Simulation summary

formula, symmetry, case, functional, remark, result
Ni4IrNb, F-43m, "V_Ni (q = 0) center, 24 atoms per supercell", PBEsol, doubtful, net μ_spin per cell 0.889 μB
Al2GaBP4, P3m1, "V_B (q = 0) center, 32 atoms per supercell", PBEsol, -, net μ_spin per cell 0.940 μB; maximum spin magnetic moment on a single atom 0.172 μB